{"formula": "S6 Sn1 Zr2", "sg": "P-3m1, no. 164", "xc": "r²SCAN+D3(BJ)", "directionally averaged hole effective mass (harmonic mean) [m_e]": 0.852}
{"formula": "F6 Li1 Rb1 Zr1", "sg": "P312, no. 149", "xc": "r²SCAN", "remark": "doubtful", "directionally averaged hole effective mass (harmonic mean) [m_e]": 5.896}
{"formula": "Ag1 Sc1 Se2", "sg": "P3m1, no. 156", "xc": "LDA", "directionally averaged hole effective mass (harmonic mean) [m_e]": 0.301}
{"formula": "In3Ga2P4As", "sg": "I-4m2", "case": "at 1.5 GPa", "xc": "GGA-PBEsol", "directionally averaged hole effective mass (harmonic mean) [m_e]": 0.131}
{"formula": "ordered K2Na0.5Li0.5BP2", "sg": "Cm, no. 8", "case": "1 GPa", "xc": "r²SCAN", "directionally averaged hole effective mass (harmonic mean) [m_e]": 1.139, "median optical transition energy E_med [eV]": 4.639}
{"formula": "Al1 As2 N2 Sb3", "sg": "P3m1, no. 156", "xc": "TASK", "remark": "doubtful", "directionally averaged hole effective mass (harmonic mean) [m_e]": 1.091}
{"formula": "C12H16NiO2Se8", "sg": "P-1", "case": "on the lattice of C12H16NiO2S8", "xc": "HSE06+D3(BJ)", "remark": "doubtful", "directionally averaged hole effective mass (harmonic mean) [m_e]": 1.414}
{"formula": "O1 Zn1", "sg": "R3m, no. 160", "case": "biaxial ε∥ = -2%, (10-10) plane", "xc": "GGA-PBEsol", "directionally averaged hole effective mass (harmonic mean) [m_e]": 0.378, "strain energy Es [meV/atom]": 5.671, "mean in-plane stress σ∥ (positive = tensile) [GPa]": -3.616, "expt.": "unstrained O1 Zn1 (wurtzite, P63mc): hole mass 0.59 m_e"}
{"formula": "Ag1 As2 Na5 S8", "sg": "Pm, no. 6", "case": "ε_[010] = +0.75%, uniaxial", "xc": "r²SCAN", "remark": "doubtful", "directionally averaged hole effective mass (harmonic mean) [m_e]": 3.043}
{"formula": "Mg3ZnAl2P2N8", "sg": "P1", "xc": "AM05", "remark": "doubtful", "directionally averaged hole effective mass (harmonic mean) [m_e]": 1.332}
{"formula": "C17H22O5S", "sg": "P1, no. 1", "case": "6 GPa", "xc": "LDA", "directionally averaged hole effective mass (harmonic mean) [m_e]": 2.698}
{"formula": "K2PbMo2O8", "sg": "R-3m", "case": "on the lattice of Tl2PbMo2O8", "xc": "r²SCAN", "directionally averaged hole effective mass (harmonic mean) [m_e]": 1.223}
{"formula": "S1 Se5 W3", "sg": "Cm, no. 8", "xc": "optB88-vdW", "directionally averaged hole effective mass (harmonic mean) [m_e]": 0.828}
{"formula": "Al1 Li1 S2", "sg": "I-42d, no. 122", "xc": "GGA-PBEsol", "directionally averaged hole effective mass (harmonic mean) [m_e]": 0.702, "arithmetic mean of the Voigt and Reuss shear moduli [GPa]": 20.64, "polycrystalline Young's modulus (Hill) [GPa]": 54.15, "C11 [GPa]": 68.35, "C12 [GPa]": 31.59}
{"formula": "Ag6TaNbS8", "sg": "P-4m2", "xc": "LDA", "directionally averaged hole effective mass (harmonic mean) [m_e]": 0.791}
{"formula": "Xe", "sg": "Im-3m", "case": "at 2 GPa", "xc": "r²SCAN", "remark": "doubtful", "directionally averaged hole effective mass (harmonic mean) [m_e]": 1.052}
{"formula": "Ag3 P11", "sg": "Cm, no. 8", "case": "biaxial ε∥ = -3%, (001) plane", "xc": "r²SCAN", "directionally averaged hole effective mass (harmonic mean) [m_e]": 0.344, "strain energy Es [meV/atom]": 15.29, "mean in-plane stress σ∥ (positive = tensile) [GPa]": -4.072}
{"formula": "Al1 Ga1 In5 N7", "sg": "R3m, no. 160", "case": "-1.5% uniaxial deformation along [0001], cell otherwise fixed", "xc": "r²SCAN", "remark": "doubtful", "directionally averaged hole effective mass (harmonic mean) [m_e]": 0.672}
{"formula": "ordered ZnPbS0.5SeTe0.5", "sg": "Amm2, no. 38", "xc": "GGA-PBEsol", "remark": "doubtful", "directionally averaged hole effective mass (harmonic mean) [m_e]": 0.552}
{"formula": "BaCaAsH", "sg": "P63mc", "xc": "r²SCAN", "remark": "doubtful", "directionally averaged hole effective mass (harmonic mean) [m_e]": 1.673}
{"formula": "ordered SrSe0.25Te0.75", "sg": "Cmmm, no. 65", "case": "ε_[100] = +2.4%, uniaxial", "xc": "GGA-PBEsol", "directionally averaged hole effective mass (harmonic mean) [m_e]": 0.352, "strain energy Es [meV/atom]": 2.923, "σ_uniaxial (tensile > 0) [GPa]": 1.153}
{"formula": "Ag1 Li5 O4", "sg": "C2/m, no. 12", "xc": "r²SCAN", "remark": "doubtful", "directionally averaged hole effective mass (harmonic mean) [m_e]": 4.360}
{"formula": "Cs3 F6 Sb1", "sg": "R3, no. 146", "case": "at the lattice parameters of Rb3SbF6", "xc": "GGA-PBEsol", "remark": "doubtful", "directionally averaged hole effective mass (harmonic mean) [m_e]": 4.157}
{"formula": "C4H4Cl2HgN2O", "sg": "P21/c, no. 14", "case": "1.5 GPa", "xc": "rVV10", "remark": "doubtful", "directionally averaged hole effective mass (harmonic mean) [m_e]": 6.990}
{"formula": "Au1 Cu1 K2 Te2", "sg": "C2/m, no. 12", "xc": "LDA", "directionally averaged hole effective mass (harmonic mean) [m_e]": 0.544}
{"formula": "ordered Mg0.25Zn0.75Te0.25Se0.75", "sg": "Cm, no. 8", "xc": "GGA-PBEsol", "directionally averaged hole effective mass (harmonic mean) [m_e]": 0.302}
{"formula": "ordered Al2Sn0.5Ge0.5Te", "sg": "I-4, no. 82", "case": "+2.4% uniaxial deformation along [110], cell otherwise fixed", "xc": "GGA-PBEsol", "directionally averaged hole effective mass (harmonic mean) [m_e]": 0.171, "strain energy Es [meV/atom]": 4.227, "σ_uniaxial (tensile > 0) [GPa]": 2.013}
{"formula": "Al1 Cs1 Mg1 P2", "sg": "C2/m, no. 12", "xc": "GGA-PBEsol", "remark": "doubtful", "directionally averaged hole effective mass (harmonic mean) [m_e]": 1.257}
{"formula": "ordered Cd0.375Hg0.25Zn0.375S", "sg": "P3m1, no. 156", "case": "ε_[0001] = -1.5%, uniaxial", "xc": "GGA-PBEsol", "directionally averaged hole effective mass (harmonic mean) [m_e]": 0.265, "strain energy Es [meV/atom]": 1.442, "σ_uniaxial (tensile > 0) [GPa]": -1.273}
{"formula": "As1 Br2 Sb1 Sr4", "sg": "P21/m, no. 11", "xc": "r²SCAN", "directionally averaged hole effective mass (harmonic mean) [m_e]": 0.646}
{"formula": "Cl1 La1 Nb2 O7 Zn1", "sg": "P4/mmm, no. 123", "xc": "r²SCAN", "remark": "doubtful", "directionally averaged hole effective mass (harmonic mean) [m_e]": 1.530}
{"formula": "Ga2 N7 Sc3 Y2", "sg": "R3m, no. 160", "xc": "GGA-PBEsol", "directionally averaged hole effective mass (harmonic mean) [m_e]": 0.559}